At the r2SCAN shifted to the HSE06 gap + SOC level, Tl3Pb2SbS6 (space group C2/m) shows a computed onset above band gap of 0.33 eV, an onset of direct absorption at 10 per μm of 1.32 eV, a direct absorption at 589 nm of 10 per μm and an efficiency of an ideal solar cell 0.5 μm thick by direct absorption of 13.2 %.